Calculated properties

At the HSE level, Sn substituting for Sc (site 2 of 2) in cubic Sc2O3 [Ia-3] (1 in 16) shows a unit cell dimension a of 9.870 Å, a mean distance between the dopant and its 6 nearest neighbours of 2.213 Å and a lattice volume change on a per-atom basis of 1.381 %. At the GGA-PBEsol level, Nb substituting for Ag in Ag [Fm-3m] (1 in 27) (remark: doubtful) shows a substitutional energy of 1.98 eV. According to SOGGA, the (001) surface of YCoGe2 [Cmcm] (6.1 Å film) has an average DOS within approximately ±0.2 eV of the Fermi level of 0.675 states/eV per atom. At the GGA-PBEsol level, the (100) surface of Y2Al3Si2 [C2/m] (14.9 Å film) shows an E_surf of 1.39 J/m2. According to r²SCAN, the (110) surface of TaCoNiAl [F-43m] (8.3 Å film) has an average DOS within approximately ±0.2 eV of the Fermi level of 0.777 states/eV per atom. According to rev-vdW-DF2, a film, in (0001) orientation, of Pd4Sc3Mg2 (thickness ≈ 9 Å, indices referred to the ordered cell, Hf substituted for the outermost Sc) has a WF of 3.06 eV. At the PBEsol+DMFT level, a vanadium substitutional on Mn in Mn2YO6 [P-31m] (substituted fraction x = 1/6) shows a largest screened d-shell local moment in the paramagnetic phase of 2.693 Bohr magnetons and a largest unscreened (instantaneous) d-shell local moment of 2.973 Bohr magnetons. At the r2SCAN+D3(BJ)-ATM+SOC level, SnNb2 [I4/mmm] shows an average DOS within approximately ±0.4 eV of the Fermi level of 0.489 states/eV per atom. According to HSE, Sn2PdMg2 [I41/amd] has a computed band gap of 0.00 eV. According to rMS-RPBEl, a Pb substitutional on Al (Pb_Al) in AlGa4Co [I4/mcm] (substituted fraction x = 1/4) has an average DOS within approximately ±0.4 eV of the Fermi level of 0.345 states/eV per atom. At the B3PW91 level, BiSn2Sb3Te8 [Cm] shows a computed widest gap in the density of states around EF of 0.992 eV and a computed energy separation between the highest filled and lowest empty states of 0.992 eV. At the r2SCAN+D3(BJ) level, the (010) surface of ordered Cs0.75Na0.25Te [Immm] (d_slab = 9.7 Å) shows a WF of 3.56 eV.